DFT results

| Crystal | Space group | System | Functional | Result |
|---|---|---|---|---|
| HfNbPtS6 | P3m1, trigonal | neutral S vacancy (site 3 of 6), 36-atom cell | rVV10 | density of states within about 0.4 eV of the Fermi energy 0.237 states/eV per atom |
| SrZrCu10 | Pmmm, orthorhombic | - | HISS | density of states within about 0.4 eV of the Fermi energy 0.378 states/eV per atom |
| GeSiC | P1 | neutral Si-on-C antisite (site 4 of 4), 48-atom cell | DFT-r2SCAN | density of states within about 0.4 eV of the Fermi energy 0.135 states/eV per atom |
| Pd4Cu3As | I4/mmm | - | r2SCAN+SOC | density of states within about 0.4 eV of the Fermi energy 0.401 states/eV per atom |
| Ba4Ir2O9 | P-3m1 | S substituting for O (5-fold site), 1 in 18 | DFT-r2SCAN | density of states within about 0.4 eV of the Fermi energy 0.291 states/eV per atom; degree of spin polarisation around E_F -60.26 %; net spin magnetization integrated over the cell 8 Bohr magnetons; maximum site-projected spin moment 0.995 Bohr magnetons |
| CuAuO2 | P6_3/mmc, hexagonal | substitutional S impurity at the O site, 1 in 16 | DFT-PBEsol | density of states within about 0.4 eV of the Fermi energy 0.721 states/eV per atom; degree of spin polarisation around E_F 2.34 %; net spin magnetization integrated over the cell 5.122 Bohr magnetons; maximum site-projected spin moment 0.538 Bohr magnetons |
| ordered Sc3Ga0.25Al0.75 | P4/mmm, tetragonal | neutral Sc vacancy (site 4 of 5), 32-atom cell | v2-sregTM | density of states within about 0.4 eV of the Fermi energy 1.274 states/eV per atom |
| V2FeS4 | C2/m | - | BLYP | density of states within about 0.4 eV of the Fermi energy 0.926 states/eV per atom; degree of spin polarisation around E_F -24.66 %; maximum site-projected spin moment 2.920 Bohr magnetons |
| MnP-type NiSi | Pnma, orthorhombic | neutral Si vacancy, 32-atom cell | DFT-r2SCAN | density of states within about 0.4 eV of the Fermi energy 0.271 states/eV per atom |
| FePd9Sn2 | P4/mmm, tetragonal | - | DFT-r2SCAN | density of states within about 0.4 eV of the Fermi energy 0.529 states/eV per atom; degree of spin polarisation around E_F -16.57 %; maximum site-projected spin moment 3.553 Bohr magnetons |
| SrMgZnGe2 | I-4m2 | neutral Ge-on-Zn antisite, 25-atom cell | DFT-HSE06 | density of states within about 0.4 eV of the Fermi energy 0.292 states/eV per atom |
| WTiIr2O8 | Cmm2 | - | DFT-PBEsol | density of states within about 0.4 eV of the Fermi energy 0.084 states/eV per atom |
| ordered YGa1.5Al1.5 | Pmmm, orthorhombic | neutral Y vacancy, 32-atom cell | DFT-r2SCAN | density of states within about 0.4 eV of the Fermi energy 0.345 states/eV per atom |
| TaRuPtPd | Pmmm, orthorhombic | neutral Ru on the Ta site, 32-atom cell | HISS | density of states within about 0.4 eV of the Fermi energy 0.511 states/eV per atom |
| ScRhCoIn | F-43m | Ga substituting for In, 1 in 8 | MS-PBEl | density of states within about 0.4 eV of the Fermi energy 0.380 states/eV per atom |
| Nb4N5 | I4/m, tetragonal | substitutional S impurity at the N site (4-fold site), 1 in 20 | DFT-r2SCAN | density of states within about 0.4 eV of the Fermi energy 0.306 states/eV per atom |